First-principles data

| Formula | Space group | System | Method | Calculated E_gap [eV] |
|---|---|---|---|---|
| AlBN2 | Pmmn | at 6 GPa | GW (G₀W₀@PBE) | 4.3 |